When cubic Mn-Rh-Ni-Sn compound MnRhNiSn (space group F-43m, no. 216) (pressurized to 20 GPa) is calculated with GGA-PBEsol, the lattice parameter a is 5.925 angstrom, the theoretical density is 10.71 g/cm³, the nearest-neighbor distance averaged over all atoms is 2.565 angstrom, the smallest first-neighbour distance of tin is 2.565 angstrom, the distance from tin to the furthest atom in its first coordination sphere is 2.565 angstrom and the relative change in volume ΔV/V_0 is -8.641 %.
We ran GGA-PBEsol on tetragonal K3Ta2NbO9 (potassium tantalum niobium oxide) (space group P4/mmm, no. 123) (biaxially strained by -1% in the (110) plane) and found that its lattice parameter a is 3.981 angstrom, its unit-cell parameter c is 11.84 angstrom, its theoretical density is 6.336 g/cm³, its nearest-neighbor distance averaged over all atoms is 2.143 angstrom, its smallest first-neighbour distance of oxygen is 1.966 angstrom and its distance from oxygen to the furthest atom in its first coordination sphere is 1.990 angstrom.
When zinc-blende aluminum arsenide (pressurized to 3 GPa) is calculated with GGA-PBEsol, the lattice parameter a is 5.613 angstrom, the theoretical density is 3.828 g/cm³ and the nearest-neighbor distance averaged over all atoms is 2.430 angstrom. Measurements on AlAs (cubic, F-43m) at ambient pressure find a = 5.661 Å (300 K) and a density of 3.76 g/cm³ (300 K).
When Sr2HfSnO6 (space group P4/mmm) is calculated with GGA-PBEsol, the lattice parameter a is 4.089 angstrom, the unit-cell parameter c is 8.121 angstrom, the theoretical density is 6.950 g/cm³, the nearest-neighbor distance averaged over all atoms is 2.202 angstrom, the smallest first-neighbour distance of strontium is 2.867 angstrom and the distance from strontium to the furthest atom in its first coordination sphere is 2.895 angstrom.
When rhombohedral InAlO3 (indium aluminum oxide) (space group R3m, no. 160) is calculated with GGA-PBEsol, the lattice parameter a is 3.246 angstrom, the unit-cell parameter c is 17.96 angstrom, the theoretical density is 5.768 g/cm³, the nearest-neighbor distance averaged over all atoms is 1.939 angstrom, the smallest first-neighbour distance of aluminum is 1.874 angstrom and the distance from aluminum to the furthest atom in its first coordination sphere is 1.895 angstrom.
We ran GGA-PBEsol on trigonal TaNbCN (space group P3m1, no. 156) (uniaxial [0001] strain of +0.75%) and found that its lattice parameter a is 3.222 angstrom, its unit-cell parameter c is 5.921 angstrom, its theoretical density is 9.357 g/cm³, its nearest-neighbor distance averaged over all atoms is 2.034 angstrom, its smallest first-neighbour distance of carbon is 2.031 angstrom and its distance from carbon to the furthest atom in its first coordination sphere is 2.079 angstrom.
When tetragonal ordered CdS0.5Te0.5 (space group P-4m2, no. 115) (biaxially strained by +0.5% in the (110) plane) is calculated with GGA-PBE, the lattice parameter a is 4.442 angstrom, the unit-cell parameter c is 6.284 angstrom, the theoretical density is 5.150 g/cm³, the nearest-neighbor distance averaged over all atoms is 2.672 angstrom, the smallest first-neighbour distance of sulfur is 2.620 angstrom and the distance from sulfur to the furthest atom in its first coordination sphere is 2.620 angstrom.
We ran LDA on GeSi3 (space group P2/m) and found that its lattice parameter a is 6.669 angstrom, its lattice constant b is 3.857 angstrom, its unit-cell parameter c is 6.671 angstrom, its theoretical density is 3.220 g/cm³, its nearest-neighbor distance averaged over all atoms is 2.345 angstrom and its β (conventional cell) is 109.4 °.